Compound  System  Method  Remark  E_vac − E_VBM(bulk) on the side with the higher vacuum level [eV]  Ionisation energy from the bulk band edge (face with the lower vacuum level) [eV]
a free-standing (011) film of 8 cation layers cut from monoclinic (P21/c) HfO2  with 3 × (O added as a peroxide) on each face per 37 Å² cell  one-shot HSE06 on r2SCAN+rVV10 orbitals and geometries  this method missed its lab check; the k-mesh can miss a band edge  9.71  8.47